Compound & Space group & System & Method & Remark & Result \\
\hline
Ba1 Ca1 S4 Si1 & P21/m & - & AM05 & - & electron effective mass 0.80 m_e \\
Al5 Ni1 & P-3m1 & - & DFT-LDA & - & volume 14.5 Å³/atom \\
Co1 Si1 Y1 & P4/nmm & - & DFT-LDA & - & density of states within about 0.2 eV of the Fermi level 0.991 states/eV per atom; largest spin moment on one atom 0.000 μB \\
LaCoSi3 & I4mm & - & r2SCAN meta-GGA & - & volume 16.7 Å³/atom \\
As1 Ba2 Br2 Sb1 Sr2 & P2/m & - & DFT (PBEsol) & doubtful & mean electronic relative permittivity 6.685; long-wavelength refractive index (mean over directions) 2.586 \\
ZnBiO2I & I4mm & - & MACE-MPA-0 (machine-learned potential) & without LO-TO splitting & highest zone-center phonon 499 cm-1 \\
Mo2 S5 Te1 W1 & P3m1 & -0.5% isotropic strain within the (0001) plane & r2SCAN+D3(BJ) & - & lowest optical phonon at the zone centre (negative if imaginary) 22.48 cm⁻¹ \\
Ca3 S2 Sr1 Te2 & Cmmm & -0.75% isotropic strain within the (001) plane & DFT (PBEsol) & - & volume 27.8 Å³/atom \\
TcNiPdSe6 & P312 & - & PBEsol+SOC & - & calculated band gap 0.00 eV \\
Pb3Si5 & I-42m & - & DFT (PBEsol) & - & density of states within about 0.2 eV of the Fermi level 0.044 states/eV per atom; shear modulus (Hill average) 33.11 GPa; Young's modulus (Hill average) 82.97 GPa; elastic constant C11 87.39 GPa; elastic constant C12 39.87 GPa; elastic constant C13 40.62 GPa \\
Na6Ga2As3P & Cm & on the lattice of Na6Al2As3P & DFT (PBEsol) & doubtful & mean electronic relative permittivity 9.016; long-wavelength refractive index (mean over directions) 3.003 \\
Si5CGe4 & I-4m2 & - & GFN1-xTB (tight binding) & - & lowest optical phonon at the zone centre (negative if imaginary) 68.83 cm⁻¹ \\
HfIrGe2 & P4/nmm & - & HSE06 hybrid DFT & - & elastic constant C33 233.3 GPa; elastic constant C44 88.53 GPa; Poisson's ratio (Hill average) 0.251; longitudinal speed of sound in a polycrystal 4.595 km/s; transverse speed of sound in a polycrystal 2.648 km/s; elastic Debye temperature 340.7 K \\
Al1 Fe1 La2 O6 & I4/m & +1.5% isotropic strain within the (001) plane & HISS & not the ground state; without LO-TO splitting & highest zone-center phonon 770 cm-1 \\
Mg2Cd3SeTe4 & R3m & +0.8% biaxial strain in the (10-10) plane & HSE06 hybrid DFT & - & calculated band gap 1.42 eV \\
Lu1 Nb1 O2 S2 & C2 & - & SCAN+rVV10 & doubtful: it includes the strain energy of another functional's geometry & formation energy -2.38 eV/atom \\
Ni3Ag3Sn2 & P-6m2 & - & r2SCAN+rVV10 & - & volume 15.4 Å³/atom \\
Al2 O6 Sn1 Zn1 & P-3m1 & +2.4% isotropic strain within the (0001) plane & PBE0 & - & calculated smallest direct gap 1.074 eV \\
As1 In6 P2 Sb3 & C2/m & - & HISS & - & volume 24.2 Å³/atom \\
Ag2HgGeS4 & I-42m & - & r2SCAN meta-GGA & - & formation energy -0.31 eV/atom \\
As1 Na2 P1 Rb4 & P-6m2 & - & DFT (PBEsol) & - & shear modulus (Hill average) 9.09 GPa; Young's modulus (Hill average) 22.74 GPa; elastic constant C11 30.76 GPa; elastic constant C12 11.54 GPa; elastic constant C13 9.20 GPa \\
Pb3Sn3S2Se4 & P-3m1 & +0.75% uniaxial strain along [1-100] & PET-OMAD-S (machine-learned potential) & - & volume 26.5 Å³/atom \\
Ag1 Po1 Rb1 & P4/nmm & - & PET-MAD-S 1.6 (machine-learned potential) & - & volume 35.0 Å³/atom \\
Au1 Zn1 & P-3m1 & (3+3) SL & HSE06 hybrid DFT & - & density of states within about 0.4 eV of the Fermi level 0.230 states/eV per atom \\